compound	symmetry	system	method	remark	result
Mo	Im-3m	cleavage through a sheet of Ge on Mo sites in the (100) plane, 2.52 Ge per nm² or 1 per 4 primitive cells of the plane, neutral cell, cut between atomic planes 1.58 Å apart	PBEsol on rescaled r2SCAN geometries	the same calculation in r2SCAN missed its lab check; may be of another magnetic state	change in the relaxed work of separation per Ge atom (its segregation energy from the crystal to the new surface, negative if it embrittles) -1.95 eV; relative change in the relaxed work of separation (from the pure crystal's) -11.2 %
MoSi$_{2}$	I4/mmm, #139	cleavage fracture on a (001) plane decorated with Ge_Si substitutional defects, C11b structure, 2.44 Ge per nm² or 1 per 4 primitive cells of the plane, neutral cell, cut between atomic planes 1.33 Å apart, with Si outermost on both sides	r²SCAN	not checked against measurements	change in the relaxed work of separation per Ge atom (its segregation energy from the crystal to the new surface, negative if it embrittles) -0.88 eV; relative change in the relaxed work of separation (from the pure crystal's) -6.9 %; relaxed work of separation (both faces together) 4.58 J/m²